Simulation summary

When interstitial oxygen in a stack of amorphous HfO2 sandwiched between TiN(111) electrodes with 5.2 more O atoms per nm² (depth in electrode 2.5 Å (from interface 1), sheet density 8.6×10¹³ cm⁻²) is calculated with DFT-HSE06 (remark: one site in one model; only metastable here; includes a wider rearrangement of the stack; run without spin; not checked against measurements), the ΔEf at the gate-electrode Fermi level, O2 molecules as reference is 1.00 eV. We ran DFT-HSE06 on La_Hf in the W(110)/a-HfO2/W(110) stack with 6.2 excess O per nm² (7-fold O-coordinated site in a-HfO2, 9.1 Å from the electrode's outermost plane at interface 2, 8.8×10¹³ cm⁻²) (remark: one site in one model; includes a wider rearrangement of the stack; a hybrid's energy for a metal is a doubtful reference; not checked against measurements) and found that its E_form at the electrode EF vs. dhcp La and hcp Hf is -1.12 eV. When interstitial O in a stack of amorphous HfO2 between Ti3AlC(001) electrodes (9.1 Å from the electrode's outer plane at interface 1, in the amorphous HfO2, 7.2×10¹³ per cm²) is calculated with DFT-r2SCAN (remark: one site in one model; includes a wider rearrangement of the stack; a lone defect's would differ; far spins add noise; only one void was searched; not checked against measurements), the ΔEf at the gate-electrode Fermi level, O2 molecules as reference is -4.82 eV. We ran LAK on interstitial H in a stack of monoclinic ZrO2(010) between TiN(001) electrodes with 5.5 more O per nm² (7.6 Å from the electrode's outer plane at interface 1, in the monoclinic ZrO2, 9.2×10¹³ per cm²) (remark: one site in one model; only one void was searched; not checked against measurements) and found that its ΔEf at the gate-electrode Fermi level, H2 molecules as reference is 0.93 eV. When substitutional F on the N site in the TiN(111)/orthorhombic Hf0.5Zr0.5O2/TiN(111) stack with 5.6 extra O atoms per nm² (electrode site coordinated to 6 Ti, 1.0 Å in from interface 1, density per area 6.3×10¹³ cm⁻²) is calculated with DFT-PBEsol (remark: one site in one model; not checked against measurements), the defect formation energy, EF set by the metal electrode, μ from the total energies of the F2 and N2 molecules is 0.64 eV. When interstitial H in a stack of amorphous Al2O3 between Mo(110) electrodes with 6.2 more O per nm² (depth in electrode 3.3 Å (from interface 1), sheet density 8.9×10¹³ cm⁻²) is calculated with DFT-r2SCAN (remark: one site in one model; not checked against measurements), the ΔEf at the gate-electrode Fermi level, H2 molecules as reference is 0.42 eV. When Al_Ta in a stack of (001)-oriented m-HfO2 between (001)-oriented TaN electrodes (electrode termination layer at interface 1, bonded to 4 N and 1 O atoms, sheet density 7.5×10¹³/cm²) is calculated with DFT-HSE06 (remark: one site in one model; includes a wider rearrangement of the stack; a hybrid's energy for a metal is a doubtful reference; not checked against measurements), the formation energy at the electrode's Fermi level (against fcc Al and bcc Ta) is -0.03 eV.